Q: What does DFT (PBEsol) give for AuAg2Sn (space group P-6m2)?
A: The electrical resistivity at 300 K is 8.9 micro-ohm cm.

Q: What does DFT (PBEsol) give for WC-type NbN (space group No. 187) (-1% biaxial strain in the (11-20) plane) (remark: doubtful)?
A: The electrical resistivity at 300 K is 27.6 micro-ohm cm.
Experimentally, unstrained NbN (phase not stated) has a resistivity of 60 μΩ cm (300 K, prepared by powder nitridation).

Task: estimate the DFT (PBEsol) result for Al3N2P (space group P3m1) (on the lattice of Ga3N2P) (remark: doubtful).
Answer: electrical resistivity at 300 K 48.6 micro-ohm cm

Task: estimate the DFT (PBEsol) result for fcc Ca (space group No. 225) (+1.5% shear strain between [001] and [110]).
Answer: electrical resistivity at 300 K 9.7 micro-ohm cm
As measured, unstrained Ca (Fm-3m) has a resistivity of 3.43 μΩ cm (293 K).

Q: What does DFT (PBEsol) give for TiNbMo₂ (space group No. 10)?
A: The electrical resistivity at 300 K is 17.9 micro-ohm cm.

Task: estimate the DFT (PBEsol) result for hexagonal HfB₂.
Answer: electrical resistivity at 300 K 4.8 micro-ohm cm
In the lab, HfB2 (P6/mmm) shows a resistivity of 10 μΩ cm.

Task: estimate the DFT (PBEsol) result for B11 ZrAg (at 3 GPa).
Answer: electrical resistivity at 300 K 13.8 micro-ohm cm

Q: What does DFT (PBEsol) give for PdCuSnSb (space group No. 156) (on the lattice of PdAuSnSb)?
A: The electrical resistivity at 300 K is 15.3 micro-ohm cm.

Q: What does DFT (PBEsol) give for osbornite (TiN) (+0.5% biaxial strain in the (110) plane)?
A: The electrical resistivity at 300 K is 14.8 micro-ohm cm.
Experiment gives unstrained TiN (face-centred cubic, Fm-3m) a resistivity of 25 μΩ cm (298 K).